{"formula": "amorphous InGaZnO4 of low density (4.75 g/cm³)", "case": "O atom (bonded to 1 Ga and 2 Zn at 1.81 to 1.92 Å), defect-free, quenched sample 5", "xc": "r2SCAN meta-GGA", "remark": "such values missed their lab check; a learned potential made the glass", "¹⁷O quadrupolar coupling constant C_Q [MHz]": 6.11, "ηQ": 0.17}